Within r2SCAN, Ni6In2BiSb (No. 25) (-0.5% biaxial strain in the (100) plane) is found to have an average DOS within approximately ±0.2 eV of the Fermi level of 0.546 states/eV per atom, an elastic strain energy of 0.449 meV per atom and an average in-plane stress (tensile positive) of -1.116 GPa.

NaSr3BiO6 (No. 167) (-1.2% uniaxial strain along [1-100]) was studied in PBE (remark: doubtful), where its hole effective mass (harmonic mean over directions) equals 2.452 m_e.

PdPtTe2 (No. 164) was studied in r2SCAN (remark: doubtful: it includes the strain energy of another functional's geometry), where its formation enthalpy equals -0.29 eV atom⁻¹.

PdNiAg2 (No. 47) (+1.6% biaxial strain in the (010) plane) was studied in PBE, where its net magnetic moment μ equals 0.12 μB/atom.

Within PBEsol, Fe3Ni (No. 123) is found to have an average volume per atom of 11.1 Å3/atom.

Sn4Si3C (No. 156) was studied in r2SCAN, where its average DOS within approximately ±0.2 eV of the Fermi level equals 0.073 states/eV per atom.

Cd3ZnS2Se2 (No. 8) was studied in HSE03, where its calculated Eg^dir equals 1.748 eV.

PbSiH8 (No. 38) was studied in PBE (remark: doubtful: it relaxed to a cell whose proportions differ from the given one's by over 8%), where its calculated VBM–CBM gap equals 0.00 eV.

Within PBEsol, CoZn2O3 (No. 8) (remark: doubtful) is found to have an average DOS within approximately ±0.4 eV of the Fermi level of 0.191 states/eV per atom.

Within PBE, GaN (-1.5% biaxial strain in the (0001) plane) is found to have an ε(0) of 10.5. In the lab, unstrained GaN (hexagonal, P63mc) shows a static permittivity of 9 (298 K).

Within LDA+SOC, cubic NbN is found to have an average DOS within approximately ±0.2 eV of the Fermi level of 0.437 states/eV per atom and a mean Fermi velocity ⟨vF⟩ of 8.896 10⁵ m/s.

MgCd2STe2 (Imm2) (+1% biaxial strain in the (100) plane) was studied in PBE, where its minimum optical phonon frequency ω_min at the Γ point (imaginary modes negative) equals 34.62 1/cm.